First-principles data

1. Rh₂Sr₂GeSi (space group P4mm): GGA-PBEsol unit-cell parameter a 4.094 Å, unit-cell parameter c 8.447 Å
2. Rb3FeO3 (space group C2/m), Ni substituting for Fe, 1 in 4: HSE unit-cell parameter a 7.425 Å, lattice parameter b 11.57 Å, unit-cell parameter c 6.816 Å, average distance from the impurity site to the 4 nearest atoms 1.877 Å, change in cell volume per atom -0.536 %
3. full-Heusler AlFeCo₂, vanadium replacing aluminum, x_V = 25%: GGA-PBEsol unit-cell parameter a 5.633 Å, average distance from the impurity site to the 8 nearest atoms 2.426 Å, change in cell volume per atom 0.326 %
4. VRbCl₆ (space group C2/m): r²SCAN unit-cell parameter a 9.869 Å, lattice parameter b 7.052 Å, unit-cell parameter c 8.137 Å, volumetric mass density 2.490 g/cm3, average nearest-neighbor distance 2.410 Å, conventional unit-cell parameter β 124.7 °
5. SnCdPSb (space group I2₁2₁2₁), lead replacing tin (Pb_Sn), 1 out of 8: r²SCAN unit-cell parameter a 6.176 Å, lattice parameter b 6.309 Å, unit-cell parameter c 12.38 Å, average distance from the impurity site to the 4 nearest atoms 2.770 Å, change in cell volume per atom 0.720 %
6. Al₂CuLiSe₄ (space group I4̄2m), cadmium replacing aluminum (Cd_Al), 1 out of 8: r²SCAN unit-cell parameter a 5.551 Å, unit-cell parameter c 11.69 Å, average distance from the impurity site to the 4 nearest atoms 2.613 Å, change in cell volume per atom 1.888 %
7. SnGa₃Au₄Ca₂ (space group P4̄m2): r²SCAN unit-cell parameter a 4.429 Å, unit-cell parameter c 10.80 Å
8. FeN₂ (iron dinitride) (space group Pnnm): GGA-PBEsol unit-cell parameter a 3.823 Å, lattice parameter b 4.565 Å, unit-cell parameter c 2.528 Å
9. PdCo₂Si₂ (space group P4/mbm), bismuth replacing silicon (Bi_Si), 1 out of 12: r²SCAN unit-cell parameter a 6.713 Å, unit-cell parameter c 2.666 Å, average distance from the impurity site to the 11 nearest atoms 2.640 Å, change in cell volume per atom 4.279 %
10. Ga₂CuTi₆ (space group P6̄2m): r²SCAN unit-cell parameter a 7.292 Å, unit-cell parameter c 3.140 Å
11. BaSnO₃ (barium stannate) (space group P4/mmm), at a (001) biaxial strain of -3%: GGA-PBEsol unit-cell parameter a 4.001 Å, unit-cell parameter c 4.206 Å
12. Zr6AlO (space group R-3): r²SCAN unit-cell parameter a 8.478 Å, unit-cell parameter c 7.645 Å, volumetric mass density 6.179 g/cm3, average nearest-neighbor distance 2.373 Å, smallest interatomic separation 2.273 Å
13. SnK₂TeO₆ (space group R3): r²SCAN unit-cell parameter a 5.428 Å, unit-cell parameter c 18.22 Å
14. tetragonal silver tantalate: HSE unit-cell parameter a 5.548 Å, unit-cell parameter c 3.961 Å, volumetric mass density 9.175 g/cm3, average nearest-neighbor distance 2.102 Å, smallest interatomic separation 1.981 Å [experiment: AgTaO3 (perovskite type): density = 9.244 g/cm³ (X-ray cell volume)]
15. MgCaLi₂Cl₆ (space group R3), zinc replacing magnesium (Zn_Mg), 1 out of 4: r²SCAN unit-cell parameter a 6.470 Å, unit-cell parameter c 17.83 Å, average distance from the impurity site to the 6 nearest atoms 2.484 Å, change in cell volume per atom -0.460 %
16. CaCuO2 (space group P4/mmm), Pd substituting for Cu, 1 in 8: r²SCAN unit-cell parameter a 3.855 Å, unit-cell parameter c 3.163 Å, average distance from the impurity site to the 4 nearest atoms 2.000 Å, change in cell volume per atom 1.098 %